Computed values

| Crystal | Symmetry | Functional | Result |
|---|---|---|---|
| Ga2CrPuO8 | Cmmm | r2SCAN+U | Cr-site μ$_{spin}$ magnitude (incl. SOC) 1.75 μB; Pu-site μ$_{spin}$ magnitude (incl. SOC) 2.14 μB; net spin magnetisation including spin-orbit coupling 3.90 μB per formula unit |
| NaCuMnTe$_{2}$ | P3m1 | r2SCAN+rVV10 | Mn-site μ$_{spin}$ magnitude (incl. SOC) 4.19 μB |
| CrNiRhPt | Pmmm | r²SCAN | Cr-site μ$_{spin}$ magnitude (incl. SOC) 2.83 μB; Ni-site μ$_{spin}$ magnitude (incl. SOC) 0.83 μB; Rh-site μ$_{spin}$ magnitude (incl. SOC) 0.51 μB; Pt-site μ$_{spin}$ magnitude (incl. SOC) 0.22 μB; net spin magnetisation including spin-orbit coupling 1.47 μB per formula unit |
| Ca$_{2}$GaIrO$_{6}$ | P2$_{1}$/c | r²SCAN | Ir-site μ$_{spin}$ magnitude (incl. SOC) 0.68 μB |